Calculated properties

Calculations on Au2Yb [I4/mmm] with r²SCAN yield a wavelength (dip in reflectance) of 620 nm and a reflectance (dip in reflectance) of 51 %.
With r²SCAN, we obtain for Sr6YScB6O18 [R-3] an elastic constant (C11) of 128 GPa, an elastic constant (C12) of 44.1 GPa, an elastic constant (C13) of 47.8 GPa, an elastic constant (C33) of 177 GPa, an elastic constant (C44) of 48.0 GPa and an elastic constant (C14) of -3.2 GPa.
With r2SCAN+U, we obtain for MnSbO4 [Pbcn] a bulk over shear modulus of 2.34, a longitudinal sound speed of 6.65 km/s, a transverse sound speed of 3.47 km/s, a mean sound speed of 3.88 km/s, a Debye temperature of 517 K and a minimum lattice thermal conductivity of 1.5 W/(m K).
Calculations on HfLa3P5 [P63/mcm] with r²SCAN yield a field gradient Vzz (La) of 8.24 ×10²¹ V/m², a field gradient's asymmetry (La) of 0.67, a quadrupole coupling size (La) of 41.1 MHz, a highest NQR line (La) of 8.38 MHz, a field gradient Vzz (Hf) of -11.0 ×10²¹ V/m² and a field gradient's asymmetry (Hf) of 0.00.